Calculated properties

At the r2SCAN level, Co at the coincidence interface of Ru(0001) with N-terminated wurtzite AlN(000-1) (most stable site, one solute atom per 0.76 nm², matched at 4:3 surface cells, rotated by 30°, AlN strained by 0.5% and 0.5%) (remark: an idealized interface, with no sites tried inside the AlN) shows a shortest Co-Ru distance from the solute of 2.51 angstrom, a shortest Co-N distance from the solute of 2.86 angstrom, a shortest Co-Al distance from the solute of 3.28 angstrom, a Bader charge of the cobalt solute of 0.35 e, an on-site moment of the Co solute by Hirshfeld population analysis of 1.82 Bohr magnetons and a Voronoi volume of the Co solute of 13.5 Å³.